First-principles data

- GaCoMoC (P-6m2): r2SCAN+rVV10 ΔEf 0.0 eV/atom
- Cu6Pd2Cr (C2/m): r2SCAN (remark: doubtful: it includes the strain energy of another functional's geometry) ΔEf 0.0 eV/atom
- Hg2Zn3SSe4 (R3m): MACE-MPA-0 (machine-learned potential) ΔEf -0.5 eV/atom
- Pd7Ta (I4/mmm): PET-OMat-S (machine-learned potential) ΔEf -0.3 eV/atom
- Ga2Fe6N (P4/mmm): SevenNet-l3i5 (machine-learned potential) ΔEf -0.2 eV/atom
- B7N3As2Sb2 (R3m): PET-MAD-S 1.6 (machine-learned potential) ΔEf 0.4 eV/atom
- Ba4Mg3Al (P4/mmm): PBEsol ΔEf -0.1 eV/atom
- ZnCd2MgS4 (P-42m): AM05 ΔEf -0.9 eV/atom